DFT results

ScAlO3 (scandium aluminum oxide) [#155] / SevenNet-l3i5 (machine-learned potential) / bulk modulus B 196 GPa [experiment: ScAlO3 (orthorhombic perovskite, Pnma): bulk modulus 218 GPa (298 K)]
InGaS3 (indium gallium sulfide) [#194] / PET-MAD-S 1.6 (machine-learned potential) / bulk modulus B 80 GPa
CdZn3Se4 (cadmium zinc selenide) [#156] / DFT (PBE) / bulk modulus B 53 GPa
Rb2PtCl4 (rubidium platinum chloride) [#123] / PET-OMAD-S (machine-learned potential) / bulk modulus B 12 GPa
YIn2N3 (yttrium indium nitride) [#164] / DFT (LDA) / bulk modulus B 186 GPa
ZrGeSi2O8 [#5] / rigid-ion Morse (force field) / bulk modulus B 3 GPa
TiMoB3 (titanium molybdenum boride) [#63] / SevenNet-0 (machine-learned potential) / bulk modulus B 273 GPa
Mg4CdCuO6 (magnesium cadmium copper oxide) [#10] / PET-OMat-S (machine-learned potential) / bulk modulus B 135 GPa
Hg6S5Se [#156] / PET-MAD-S 1.6 (machine-learned potential) / bulk modulus B 52 GPa
Li2InFeO4 (lithium indium iron oxide) [#119] / SevenNet-0 (machine-learned potential) / bulk modulus B 101 GPa
NbTaSi2 [P4/mmm] / DFT (r2SCAN) / bulk modulus B 162 GPa
TaNbC [P3m1] / SevenNet-l3i5 (machine-learned potential) / bulk modulus B 236 GPa